First-principles data

| Crystal | Space group | Case | Method | Remark | Result | lab value |
|---|---|---|---|---|---|---|
| Cd2CuV | P4/mmm, No. 123 | in the unit cell of VCuGa2 | r2SCAN | doubtful: a control may not isolate what it is meant to, or may not be quite as described | Hill-averaged shear modulus G_H 81.41 GPa; modulus of elasticity (Hill average) 223.0 GPa; C11 341.1 GPa; C12 251.1 GPa; C13 265.4 GPa; C33 314.6 GPa | - |
| CaYZn2Ga2 | P-3m1 | - | PET-MAD-S 1.6 (machine-learned potential) | - | mean atomic volume 20.9 Å³ per atom | - |
| Ir3Sn4 | R-3m | - | MACE-MPA-0 (machine-learned potential) | - | frequency of the lowest Γ-point optical mode (negative values denote imaginary frequencies) 67.09 cm^-1 | - |
| C4NbW2Zr | P2/m, No. 10 | - | PBEsol | - | mean atomic volume 10.9 Å³ per atom | - |
| Hf2Se4Te2V | P3m1, No. 156 | in the unit cell of Mo2VSe4Te2 | optPBE-vdW | - | magnetization M 0.11 μB per atom | - |
| Mo2RhS2Se4 | P3m1, No. 156 | - | LDA | doubtful: it includes the strain energy of another functional's geometry | formation energy from the elements -0.48 eV per atom | - |
| AuPt2Sc | P4/mmm, No. 123 | - | PET-OMAD-S (machine-learned potential) | - | frequency of the lowest Γ-point optical mode (negative values denote imaginary frequencies) 108.9 cm^-1 | - |
| AsP3Sc8Te4 | R-3m, No. 166 | - | r²SCAN+SOC | - | average DOS within approximately ±0.4 eV of the Fermi level 0.428 states/eV per atom | - |
| Au2CaSn7 | I4/mmm, No. 139 | - | r2SCAN | - | formation energy from the elements -0.10 eV per atom | - |
| Bi2Mn2Ra | I4/mmm, No. 139 | - | PBEsol | not the ground state | a-axis length 4.615 Å; c 13.37 Å; ρ_calc 8.793 g/cm^3; average distance from each atom to its closest neighbor 2.964 Å | - |
| Co3Mo4Rh8Ru | Cm, No. 8 | - | MACE-MPA-0 (machine-learned potential) | - | Hill-averaged shear modulus G_H 141.6 GPa; modulus of elasticity (Hill average) 364.1 GPa; polycrystalline Poisson's ratio ν (Hill average) 0.286; longitudinal acoustic velocity (polycrystalline average) 6.494 km/s; S-wave velocity of the polycrystalline material 3.556 km/s; θ_D from the mean sound velocity 492.6 K | - |
| Au5Cr3 | Cmmm, No. 65 | - | PBEsol+DMFT | not the ground state | largest lasting magnetic moment of any d shell in the paramagnetic regime 4.428 Bohr magnetons; maximum instantaneous local moment of a d shell 4.498 Bohr magnetons | - |
| InAlSb2 | R3m | +1% biaxial strain in the (0001) plane | mBJ | - | calculated minimum direct energy gap 0.946 eV | - |
| Cd3S2Se4Zn3 | Cm, No. 8 | - | MACE-MPA-0 (machine-learned potential) | - | formation energy from the elements -0.68 eV per atom | - |
| Ba3GaO4F | I4/mcm | - | PBEsol | - | CBM effective mass 0.39 m_0 | - |
| BGa2N3 | Imm2, No. 44 | pressure: 7.5 GPa | DD-RSH-CAM | - | calculated minimum direct energy gap 4.855 eV | - |
| Gd2MoO6 | I-42m | at 8 GPa | PBEsol | - | mean atomic volume 13.7 Å³ per atom | - |
| Co8TaTiW2 | P3m1, No. 156 | - | r2SCAN | - | C33 482.1 GPa; C44 84.81 GPa; polycrystalline Poisson's ratio ν (Hill average) 0.310; longitudinal acoustic velocity (polycrystalline average) 5.969 km/s; S-wave velocity of the polycrystalline material 3.130 km/s; θ_D from the mean sound velocity 456.6 K | - |
| fcc Ar | Fm-3m | - | r²SCAN+D3(BJ) | - | incompressibility 3 GPa | bulk modulus = 2.7 GPa (solid, temperature above 0 K) |
| cobalt thiogallate | P-3m1, No. 164 | - | LDA | - | average DOS within approximately ±0.2 eV of the Fermi level 0.255 states/eV per atom; spin polarization ratio near the Fermi energy 97.16 %; maximum local spin moment 0.842 Bohr magnetons | - |
| In3GaSe4 | P3m1 | - | PBEsol+D3(BJ)+SOC | - | calculated minimum direct energy gap 0.261 eV | - |
| H8PbSr2 | C2/m, No. 12 | in the unit cell of Sr2SnH8 | HSE06 | - | calculated E_g 2.08 eV | - |
| Ag2HgSiSe3Te | Cm | +1.5% biaxial strain in the (010) plane | HSE06 | - | distance from selenium to the furthest atom in its first coordination sphere 2.757 Å; ε_⊥ (normal to the (010) plane) -1.441 % | - |
| Fe2PtPdNi4 | Pmm2 | - | EAM (force field) | - | mean atomic volume 11.9 Å³ per atom | - |